- aqueous cleavage of the Si-As bond of Si(OH)3-AsH2 (a cluster model of arsenic-doped silicon) by F⁻, 3 additional explicit H₂O, etchant at 1 mol L⁻¹, associative reaction path: LC-ωPBE-D3(BJ)/SMD//B3LYP-D4 (remark: this method missed its lab check) Gibbs free energy of association of the separated reactants into the reactant complex at 25 °C 18.0 kJ mol⁻¹, Gibbs free energy change at 25 °C from the separated reactants to transition state 1 (Si-F bond-forming step) 48.2 kJ mol⁻¹, ΔG of the first intermediate (adduct) vs. separated reactants at 25 °C 38.5 kJ mol⁻¹, Gibbs energy of the 2nd intermediate with respect to the infinitely separated reactants at 25 °C (bond ruptured, new group attached to the centre) 10.2 kJ mol⁻¹, G_rel of the 3rd TS (H transfer, T = 25 °C, zero at separated reactants) 26.6 kJ mol⁻¹, ΔG of the product complex vs. separated reactants (25 °C) -39.8 kJ mol⁻¹
- aqueous Si-N scission of Si(NH2)2F-NHSiH3 (SiN cluster model) by 2 HF, 3 additional explicit water molecules, 1 M preassociated etchant, associative pathway: ωB97M-V/SMD//B3LYP-D4 (remark: this method missed its lab check) Gibbs free energy of association of the separated reactants into the reactant complex at 25 °C 1.3 kJ mol⁻¹, ΔG_TS1 referenced to the separate reactants (Si–F bond making and H transfer, T = 25 °C) 8.7 kJ mol⁻¹, ΔG of the first intermediate (adduct) vs. separated reactants at 25 °C -42.2 kJ mol⁻¹, ΔG‡(TS2, H transfer) measured from the separated reactants at 25 °C -33.6 kJ mol⁻¹, free energy of intermediate 2 (an adduct) with respect to the isolated reactants at 25 °C -57.4 kJ mol⁻¹, G(INT3, adduct) − G(separated reactants) at 25 °C -118.2 kJ mol⁻¹